{"compound": "tetragonal VW2Si6", "space_group": "I4/mmm", "system": "(110) facet, t_film = 4.5 Å", "method": "optB88-vdW", "density of states within about 0.2 eV of the Fermi energy [states/eV per atom]": 0.827}
{"compound": "tetragonal Ta2AuAl", "space_group": "P4/mmm", "system": "substitutional Ge on the Al site (Ge_Al), 1-in-8 replacement", "method": "r2SCAN", "cell parameter a [Å]": 2.866, "c-axis length [Å]": 8.181, "average bond length at the dopant site (12 nearest neighbors) [Å]": 2.836, "ΔV/V (per-atom volumes) [%]": -0.126}
{"compound": "monoclinic Sc2VC2", "space_group": "C2/c", "method": "WC", "density of states within about 0.2 eV of the Fermi energy [states/eV per atom]": 0.564}
{"compound": "orthorhombic Ba2PtAuAl4", "space_group": "Amm2", "system": "(010) facet, t_film = 10.7 Å", "method": "HSE06", "workfunction [eV]": 3.8}
{"compound": "rhombohedral CoNi2Al4", "space_group": "R-3m", "system": "substitutional Fe on the Ni site (Fe_Ni), 1-in-8 replacement", "method": "r2SCAN", "cell parameter a [Å]": 4.005, "c-axis length [Å]": 19.39, "average bond length at the dopant site (11 nearest neighbors) [Å]": 2.519, "ΔV/V (per-atom volumes) [%]": 0.088}
{"compound": "monoclinic Rb3KZn2Ge2", "space_group": "Pm", "system": "neutral H interstitial (H_i), 32-atom supercell", "method": "DD-r2SCANH", "remark": "doubtful", "total spin magnetic moment of the cell [Bohr magnetons]": 1}
{"compound": "TlCuMnSe2", "space_group": "I-4m2", "system": "Al substituting for Mn, 1 in 5", "method": "PBEsol+DMFT", "remark": "not the ground state", "maximum PM-phase persistent d-shell moment [Bohr magnetons]": 4.692, "largest unscreened (instantaneous) d-shell local moment [Bohr magnetons]": 4.727}
{"compound": "tetragonal Sr8Mg", "space_group": "I4/mmm", "method": "r2SCAN", "volume per atom [A^3/atom]": 51}
{"compound": "tetragonal HfRh2Ga", "space_group": "P4/mmm", "method": "r2SCAN", "density of states within about 0.4 eV of the Fermi energy [states/eV per atom]": 0.447}
{"compound": "orthorhombic Pd2Se3", "space_group": "Pbcn", "method": "r2SCAN", "cell parameter a [Å]": 9.062, "lattice parameter b [Å]": 6.553, "c-axis length [Å]": 6.648, "ρ [g/cm3]": 7.567, "nearest-neighbor distance averaged over all atoms [Å]": 2.530, "shortest nearest-neighbor distance [Å]": 2.519}
{"compound": "orthorhombic Sc2BiSbO8", "space_group": "Cmmm", "method": "PBEsol", "formation enthalpy [eV per atom]": -2.2}
{"compound": "tetragonal La2Rh4ZnGa3", "space_group": "P-4m2", "system": "neutral vacancy on the Ga sublattice (V_Ga) (4-fold site), 30-atom supercell", "method": "r2SCAN", "remark": "doubtful: the cell's symmetry or starting geometry may have kept it from a lower structure", "average outward breathing displacement of the defect's nearest neighbours [Å]": -0.585, "maximum atomic displacement in the host lattice [Å]": 0.606}
{"compound": "Pb2FeTaO6", "space_group": "I4/m", "system": "(100) surface, 5.6 Å film", "method": "r2SCAN+rVV10", "remark": "not the ground state; doubtful: it includes the strain energy of another functional's geometry", "surface energy γ [J m-2]": 0.7}
{"compound": "Rh4Ni3Ge", "space_group": "I4/mmm", "system": "(100) surface, 7.6 Å film", "method": "r2SCAN", "remark": "doubtful", "workfunction [eV]": 4.9}
{"compound": "Cu2PdSn", "space_group": "Pmn21", "system": "neutral Pd-on-Cu antisite (site 2 of 2), 32-atom cell", "method": "PBEsol", "density of states within about 0.4 eV of the Fermi energy [states/eV per atom]": 0.361}
{"compound": "FeTa2O6", "space_group": "C2/m", "method": "r2SCAN", "maximum spin magnetic moment on a single atom [Bohr magnetons]": 3.641, "experiment": "FeTa2O6 (P42/mnm): ordered moment 4.08 μB (for Fe)"}